crystal & symmetry & method & calculated band gap [eV] \\
\hline
Hf1 S4 Zr1 & P2/m & r2SCAN+rVV10 & 1.22 \\